Within r²SCAN+U, MnPtAsO6 (space group C2/c) (at 300 K) is found to have a third- to second-order force ratio F_3/F_2 in percent at classical thermal displacements of 13, a % of heat-carrying phonon scattering from 4ph processes of 2 and an off-diagonal contribution to lattice thermal conductivity in percent of 2.
Within r²SCAN+rVV10, As4Se8Si (space group No. 216) is found to have a highest phonon frequency ω_max of 391 cm⁻¹, a highest LO phonon frequency at Γ of 389 cm⁻¹, a first moment of the normalized phonon density of states of 147 cm⁻¹, a Debye temperature from the first moment of the phonon density of states of 282 K, a largest phonon band gap of 126 cm⁻¹ and an E_ZPE of 27.4 meV per atom.